Relaxed structures from a DFT study of the aqueous oxidation of the Si-Si bond of SiHF-Si on an edge of a ten-atom cage cut from silicon and capped with H, as on a (100) face (a cluster model of silicon) by H2O2 with HF; 3 further explicit waters, its parts already together

They can include metastable forms and fragments. Learned potentials proposed many of the starting structures.

The reactants' complex (2 F, 24 H, 5 O and 10 Si atoms, singlet), relaxed in B3LYP-D4 in a continuum of water:
41
pbc="F F F"
F -0.809 0.984 -2.488
Si -0.634 0.032 -1.128
Si 1.316 -1.189 -1.604
Si 2.442 -2.003 0.285
Si 2.83 -0.259 1.805
Si 4.214 1.323 0.755
Si 3.138 2.168 -1.153
Si 2.732 0.384 -2.629
Si 1.144 3.211 -0.473
Si -0.267 1.634 0.551
Si 0.848 0.818 2.447
O -1.129 -2.905 0.358
O -0.748 -1.679 1
F -2.855 -0.961 2.292
O -4.51 -0.82 0.634
O -3.705 -2.919 -0.76
O -4.185 1.473 -0.7
H -1.913 -0.702 -1.117
H 1.025 -2.295 -2.562
H 1.736 -3.142 0.924
H 3.77 -2.507 -0.171
H 3.52 -0.794 3.016
H 4.519 2.435 1.699
H 5.505 0.687 0.369
H 4.019 3.173 -1.817
H 4.036 -0.246 -2.982
H 2.123 0.893 -3.889
H 0.465 3.834 -1.642
H 1.478 4.3 0.488
H -1.555 2.286 0.935
H -0.018 -0.082 3.252
H 1.199 1.985 3.304
H -0.809 -3.59 0.973
H -1.568 -1.43 1.523
H -3.687 -0.866 1.484
H -4.279 -1.576 0.014
H -4.396 0.032 0.122
H -3.601 -2.769 -1.713
H -2.789 -2.959 -0.407
H -5.011 1.977 -0.788
H -3.59 2.062 -0.208

The products' complex (2 F, 24 H, 5 O and 10 Si atoms, singlet), relaxed in B3LYP-D4 in a continuum of water:
41
pbc="F F F"
F -1.985 1.7 2.267
Si -1.666 0.946 0.856
Si -1.742 -1.358 1.267
Si -0.432 -2.553 -0.273
Si 1.875 -2.256 0.055
Si 2.438 -2.654 2.3
Si 1.24 -1.192 3.693
Si -1.037 -1.712 3.477
Si 1.711 1.038 3.12
Si 1.44 1.489 0.826
Si 2.583 -0.086 -0.484
O -0.184 1.466 0.377
O -2.631 -0.023 -3.034
F 0.935 2.359 -3.591
O -0.013 -0.206 -3.826
O -2.981 2.657 -2.726
O -0.516 3.226 -1.898
H -2.647 1.471 -0.113
H -3.172 -1.756 1.119
H -0.748 -3.998 -0.1
H -0.811 -2.162 -1.657
H 2.59 -3.23 -0.82
H 3.902 -2.453 2.482
H 2.112 -4.059 2.67
H 1.649 -1.403 5.112
H -1.236 -3.144 3.83
H -1.863 -0.884 4.396
H 3.148 1.299 3.413
H 0.887 1.976 3.932
H 1.914 2.867 0.531
H 2.371 0.199 -1.929
H 4.037 0.035 -0.183
H -0.411 2.669 -1.1
H -2.744 -0.536 -2.22
H 0.397 0.682 -3.743
H -1.678 -0.129 -3.277
H 0.505 -0.777 -3.238
H -3.184 3.012 -3.605
H -2.908 1.674 -2.849
H 0.313 2.744 -2.848
H -1.454 3.062 -2.21

The reactants' complex (2 F, 24 H, 5 O and 10 Si atoms, singlet), relaxed in B3LYP-D4 in a continuum of water:
41
pbc="F F F"
F -1.166 1.455 0.65
Si 0.03 1.348 -0.501
Si -1.017 0.611 -2.467
Si 0.603 0.329 -4.144
Si 2.21 -1.227 -3.438
Si 1.163 -3.279 -2.986
Si -0.438 -3.002 -1.292
Si -2.048 -1.447 -2.003
Si 0.641 -2.242 0.65
Si 1.66 -0.169 0.234
Si 3.239 -0.416 -1.491
O 0.915 3.658 3.525
O 1.449 2.599 2.703
F 0.594 0.501 4.179
O -2.84 -0.439 2.08
O -1.741 0.963 4.119
O -1.681 3.333 2.742
H 0.556 2.732 -0.62
H -2.031 1.622 -2.885
H -0.069 -0.152 -5.383
H 1.251 1.636 -4.445
H 3.237 -1.402 -4.505
H 2.181 -4.278 -2.558
H 0.508 -3.788 -4.223
H -1.102 -4.308 -1.01
H -3.087 -1.262 -0.953
H -2.719 -1.951 -3.233
H -0.331 -2.117 1.77
H 1.685 -3.224 1.054
H 2.332 0.343 1.46
H 3.89 0.894 -1.769
H 4.29 -1.367 -1.035
H -0.038 3.671 3.253
H -0.448 0.685 4.157
H 1.23 1.789 3.225
H -2.362 0.023 1.37
H -2.539 -1.359 2.019
H -1.811 1.87 3.731
H -2.166 0.375 3.438
H -1.676 2.96 1.843
H -2.353 4.032 2.74

An intermediate (2 F, 24 H, 5 O and 10 Si atoms, singlet), relaxed in B3LYP-D4 in a continuum of water:
41
pbc="F F F"
F 0.871 -0.132 -3.358
Si 1.181 0.268 -1.684
Si 1.52 -1.967 -1.019
Si 0.854 -2.304 1.206
Si -1.374 -1.624 1.503
Si -2.723 -2.965 0.126
Si -2.097 -2.67 -2.118
Si 0.147 -3.326 -2.354
Si -2.423 -0.407 -2.658
Si -1.056 0.949 -1.316
Si -1.721 0.621 0.91
O 1.5 0.895 0.137
O 2.865 0.61 0.54
F 1.613 2.947 3.463
O 2.83 0.918 3.217
O -0.9 4.476 0.345
O 1.315 3.257 0.893
H 2.324 1.141 -2.073
H 2.933 -2.424 -1.184
H 0.924 -3.758 1.541
H 1.739 -1.601 2.173
H -1.775 -1.832 2.927
H -4.157 -2.601 0.305
H -2.575 -4.397 0.512
H -2.969 -3.519 -2.985
H 0.249 -4.758 -1.944
H 0.546 -3.257 -3.787
H -2.152 -0.174 -4.104
H -3.86 -0.081 -2.425
H -1.289 2.375 -1.704
H -1.002 1.52 1.852
H -3.177 0.914 1.057
H 1.336 2.252 0.533
H 3.398 1.265 0.05
H 2.14 2.033 3.397
H 2.885 0.77 2.234
H 2.343 0.155 3.569
H -1.334 4.1 -0.439
H -0.742 5.407 0.121
H 1.38 3.214 1.888
H 0.435 3.713 0.653
